compound	symmetry	theory	volume [Å³/atom]
Ti6NbSn	Amm2	DFT (r2SCAN)	17.8